| formula | space group | system | theory | result |
|---|---|---|---|---|
| gahnite (zinc aluminate) | - | biaxially strained by -1.5% in the (001) plane, cell otherwise fixed | r2SCAN | mean distance to the nearest neighbour 1.896 Å; shortest distance from Al to its first shell of neighbours 1.891 Å; longest distance from Al to its first shell of neighbours 1.903 Å |
| rhombohedral AlBNAs | #160 | biaxially strained by -3% in the (11-20) plane, cell otherwise fixed | r2SCAN | mean distance to the nearest neighbour 1.760 Å; shortest distance from Al to its first shell of neighbours 1.902 Å; longest distance from Al to its first shell of neighbours 1.920 Å |
| orthorhombic Sr$_2$Pd$_2$Ag | #71 | +1.5% [010]/[100] shear strain | r2SCAN | mean distance to the nearest neighbour 2.906 Å; shortest distance from Ag to its first shell of neighbours 2.770 Å; longest distance from Ag to its first shell of neighbours 2.793 Å |
| tetragonal Pt$_3$Ni$_2$In | #123 | lattice parameters set to Pt$_3$Ni$_2$Au values | PBEsol | mean distance to the nearest neighbour 2.624 Å; mean distance from the In site to its 12 nearest neighbours 2.805 Å |